Simulation summary

We ran LDA (VWN) on SnAgMg (F-43m) and found that its DOS within ~0.2 eV of E<sub>F</sub> is 0.360 states/eV per atom and its ⟨v<sub>F</sub>⟩ is 9.769 10⁵ m/s. When LuSbI<sub>6</sub> (C2) is calculated with r2SCAN+D3(BJ) (remark: without LO-TO splitting), the highest phonon wavenumber at q = 0 (without LO–TO splitting) is 161 cm^-1. We ran DFT (r2SCAN) on V<sub>4</sub>Ba<sub>5</sub>O<sub>15</sub> (P-3m1) and found that its cell volume per atom is 13.1 A^3/atom. When NiNb<sub>5</sub> (Cmmm) ((001) plane strained biaxially by -1%) is calculated with DFT (r2SCAN), the longest Ni–X distance (X = first-shell neighbor) is 3.338 Å and the perpendicular strain ε<sub>⊥</sub> along the (001) normal is 1.040 %. When Ni<sub>3</sub>Ti<sub>3</sub>GeSi<sub>2</sub> (P-62m) is calculated with DFT (r2SCAN) (remark: doubtful), the electron-phonon resistivity at 300 K is 121.7 uOhm cm. We ran EAM (force field) on Pt3Cu5 (R-3m) and found that its elastic constant C<sub>44</sub> is 41.13 GPa, its Poisson's ratio (Hill) is 0.373, its isotropic aggregate V<sub>P</sub> is 3.907 km s⁻¹, its speed of sound (shear waves, polycrystal) is 1.757 km s⁻¹ and its Debye characteristic temperature from elastic data is 255.9 K. When Sc<sub>2</sub>NiSiO<sub>6</sub> (R-3) is calculated with hybrid DFT (HSE06), the maximum zone-centre phonon frequency ω<sub>max</sub> of the modelled cell is 772.5 cm^-1 and the largest atomic spin magnetic moment is 1.744 μ_B. When MgKRbH<sub>4</sub> (I4mm) is calculated with SCAN+rVV10, the ΔE<sub>f</sub> is -0.36 eV per atom. We ran TASK on ZnBa<sub>2</sub>O<sub>3</sub> (C2/c) and found that its computed band gap is 4.60 eV. We ran HISS on Al<sub>3</sub>Fe<sub>4</sub>Si (P4/mmm) and found that its lowest zone-center optical phonon frequency (negative if imaginary) is 133.0 cm^-1. When TiSrN<sub>2</sub> (I-42d) is calculated with PBEsol+DMFT, the largest lasting magnetic moment of any d shell in the paramagnetic regime is 0.058 μ_B and the maximum equal-time d-shell moment is 1.383 μ_B. When RhKO<sub>2</sub> (R-3m) is calculated with DFT-PBEsol (remark: doubtful: two programs disagree under PBEsol), the c-axis component of the lattice thermal conductivity tensor at 300 K is 10.74 W/(m·K). We ran DFT-PBEsol on InGa2Al3Sb6 (P3m1) (-2% biaxial strain in the (11-20) plane) and found that its strain energy E<sub>s</sub> is 7.754 meV/atom and its direction-averaged in-plane stress σ<sub>ip</sub> (positive for tension) is -2.101 GPa. When Ga<sub>2</sub>Cu<sub>2</sub>TeS<sub>3</sub> (C2) is calculated with DFT-PBEsol, the hole effective mass (harmonic mean over directions) is 0.251 m_e, the Voigt–Reuss–Hill shear modulus is 33.95 GPa, the Young's modulus (Voigt–Reuss–Hill average) is 88.84 GPa, the maximum zone-centre phonon frequency ω<sub>max</sub> of the modelled cell is 333.2 cm^-1, the ΔH<sub>mix</sub> relative to CuGaS<sub>2</sub> (I-42d) and CuGaTe<sub>2</sub> (I-42d) is 36.82 meV/atom and the Poisson's ratio (Hill) is 0.308. We ran r2SCAN+D3(BJ) on Cd2HgSeTeS (C2) and found that its ΔE<sub>f</sub> is -0.53 eV per atom. When HfNb3Si2C6 (P3m1) is calculated with DFT (r2SCAN), the computed band gap is 0.00 eV.